{"compound": "asymmetric 48.6° grain boundary (2 -5 0)/(-14 -1 8) (Σ87) in fcc Ir", "method": "r2SCAN + Landauer transport", "remark": "this method missed its lab check", "specific resistance [fΩ m²]": 0.629, "average reflection probability R for electrons incident from the (2 -5 0) grain [%]": 56.3, "average reflection probability R for electrons incident from the (-14 -1 8) grain [%]": 56.2, "Landauer G/A [×10¹⁵ S/m²]": 0.8943}
{"compound": "amorphous In-Ga-Zn-O (In:Ga:Zn = 1:3:6)", "system": "In atom (bonded to 6 O; 2.71 Å from the defect) at interstitial H (charge -1; as a hydroxyl; nearest metals Zn at 2.4 Å, Zn at 2.7 Å, In at 2.7 Å, In at 2.7 Å and In at 2.8 Å)", "method": "DFT (r2SCAN)", "remark": "such values missed their lab check, which had only other elements; a learned potential made the glass; metals trap two of the electrons, and in HSE06 such forms are almost never as stable as charge +1; includes a lasting rearrangement of the glass", "¹¹⁵In C_Q [MHz]": 188, "electric field gradient asymmetry parameter": 0.74}
{"compound": "otherwise bare Si(001)-(2×1) strained +3.0% in plane", "system": "reaction BH2* → BH* + H* (decomposition of an adsorbed fragment; the group's H moves to a surface Si atom that is three or more bonds from its site, and its B atom bonds to a surface Si atom that is two bonds from its site) at the two atoms of one dimer (Si-BH2 and Si-H), A = 2.51 nm² per surface cell", "method": "HSE06-D3(BJ)//r2SCAN+rVV10", "remark": "not checked against measurements; a bare dimer is flat rather than buckled in some state; its electronic state is in doubt; on this stretched face a flat dimer may be lower; the surface rearranged as it relaxed", "reaction energy (ΔE_rxn) [eV]": -0.55}
{"compound": "gas-phase reaction AuI → Au + I", "method": "CCSD(T)//PBE0-D3(BJ)", "remark": "not checked against measurements", "bond dissociation enthalpy at 298 K [kJ/mol]": 225.5}
{"compound": "bare TiN(100) surface", "system": "MoO2Br2 adsorbed, surface cell area 1.16 nm², p = 10 Pa", "method": "transition-state theory on rev-vdW-DF2//r2SCAN+rVV10", "remark": "not checked against measurements", "base-10 logarithm of the equilibrium fractional coverage of the intact adsorbate at 250 °C, without reactions": 0.0}
{"compound": "gaseous CH3CF2", "system": "name: 1,1-difluoroethyl radical", "method": "B2GP-PLYP-D3(BJ)//ωB97X-D3(BJ)", "adiabatic ionisation potential (AIP) [eV]": 7.75, "adiabatic electron affinity (EA_a) [eV]": 0.60}
{"compound": "amorphous InGaZnO₄ with a low mass density of 5.24 g cm⁻³", "system": "O atom (bonded to 2 In and 1 Ga; 3.27 Å from the defect) at interstitial H (charge -1; as H on metal; nearest metals Zn at 1.7 Å, Zn at 1.8 Å, Ga at 3.3 Å, In at 3.5 Å and In at 3.6 Å)", "method": "DFT (r2SCAN)", "remark": "such values missed their lab check; a learned potential made the glass; usually not the lowest form at this charge; includes a lasting rearrangement of the glass", "¹⁷O C_Q [MHz]": 5.79, "electric field gradient asymmetry parameter": 0.82}
{"compound": "amorphous In-Ga-Zn-O (In:Ga:Zn = 4:2:3)", "system": "O atom (bonded to 2 In and 2 Ga at 1.89 to 2.30 Å), undefected host, quenched structure no. 1", "method": "HSE06 on r2SCAN geometries", "remark": "such values missed their lab check; a learned potential made the glass", "¹⁷O C_Q [MHz]": 3.33}
{"compound": "LiNbO3", "space_group": "R3c", "system": "LiNbO3-type structure, in shear on (01-12) along [0-111], other stresses relaxed", "method": "DFT (r2SCAN)", "elastic strain energy per atom at a shear strain of 1.4% [meV per atom]": 0.5, "elastic strain energy per atom at a shear strain of 3.5% [meV per atom]": 3.3, "elastic strain energy per atom at a shear strain of 7% [meV per atom]": 12.9, "elastic strain energy per atom at a shear strain of 10.5% [meV per atom]": 28.7, "elastic strain energy per atom at a shear strain of 14% [meV per atom]": 49.8, "elastic strain energy per atom at a shear strain of 15.8% [meV per atom]": 61.7}
{"compound": "gaseous SCl3⁺", "system": "singlet, cation of: sulfur trichloride", "method": "ωB97X-D3(BJ)", "ZPE correction [eV]": 0.152}
{"compound": "fcc Ag", "system": "V(Ag)-mediated Au(Ag) diffusion, path: the lowest for long-range travel", "method": "DFT (PBEsol)", "remark": "a rival form or path lies close; this method missed its lab check", "migration volume (positive if pressure raises the barrier) [Å^3]": 3.0, "rate of change of the diffusion barrier with equibiaxial tensile strain in the (111) plane, lowest value over orientations [meV/%]": -26, "strain derivative of the migration barrier for biaxial strain in the (111) plane (tensile positive), maximum over orientations [meV/%]": -24, "lowest (signed) strain coefficient of the migration energy among orientations, under uniaxial tension along [100] [meV/%]": -59, "(∂Em/∂ε)_max over orientations, uniaxial stress along [100], tension positive [meV/%]": 25}
{"compound": "a-Ga-Zn-O (cation ratio Ga:Zn = 2:1)", "system": "O atom (bonded to 3 Ga; 2.75 Å from the defect) at an O vacancy holding two H (charge 0; as two H on metals; the missing O was bonded to 3 Ga; nearest metals Ga at 1.6 Å, Ga at 2.2 Å, Ga at 3.1 Å, Zn at 3.2 Å and Ga at 3.3 Å)", "method": "LAK on r2SCAN geometries", "remark": "such values missed their lab check; a learned potential made the glass", "¹⁷O C_Q [MHz]": 5.24}